1. VMo3Te2S6 (space group Pm): vdW-DF-cx (remark: doubtful: it includes the strain energy of another functional's geometry) ΔH_mix relative to VMo3Te8 (Pm) and VMo3S8 (Pm) -35.84 meV/atom